Simulation summary

We ran SevenNet-0 (machine-learned potential) on cubic MgY$_3$C in Pm$\bar{3}$m (uniaxial [110] strain of +3%, laterally clamped) and found that its energy relative to the unstrained structure is 6.822 meV per atom and its uniaxial normal stress (compression negative) is 2.933 GPa.
We ran DFT-HSE06 on rhombohedral KNbO$_3$ in R3m and found that its crystal density is 4.610 g/cc, its mean nearest-neighbour (NN) spacing is 2.049 angstrom, its lattice parameter a is 5.671 angstrom, its unit-cell parameter c is 6.983 angstrom and its average of the 12 shortest interatomic distances from the K site is 2.843 angstrom. Experimentally, KNbO3 (orthorhombic, Amm2) has a density of 4.617 g/cm³.
We ran DFT-r2SCAN on AgMnAlTe3 in Cm (remark: not the ground state; without LO-TO splitting) and found that its maximum zone-center phonon frequency (no LO-TO splitting) is 326 cm-1.
When zinc blende InSb (uniaxial [110] strain of +3.6%, laterally clamped) is calculated with DFT-PBEsol, the energy relative to the unstrained structure is 8.600 meV per atom and the uniaxial normal stress (compression negative) is 2.525 GPa.
When cubic Hf$_3$VC$_4$ in Pm$\bar{3}$m is calculated with PET-MAD-S 1.6 (machine-learned potential), the E$_{form}$ is -0.9 eV atom⁻¹.
When rhombohedral CoNi$_2$Ag in R$\bar{3}$m is calculated with DFT-PBEsol, the density of electronic states g(E) within roughly 0.2 eV on either side of the Fermi level is 1.205 states/eV per atom, the average band velocity magnitude at E$_F$ is 2.900 10⁵ m/s, the spin polarization near the Fermi level is -72.11 % and the highest spin magnetic moment among all atomic sites is 1.780 μ_B.
We ran DFT-PBEsol on tetragonal Ca$_2$Ag in I4/mcm (remark: without LO-TO splitting) and found that its maximum zone-center phonon frequency (no LO-TO splitting) is 178 cm-1.
We ran DFT-r2SCAN on rhombohedral Rb$_2$ScInBr$_6$ in R$\bar{3}$ and found that its highest zone-center phonon frequency of the computed cell is 221.5 cm-1.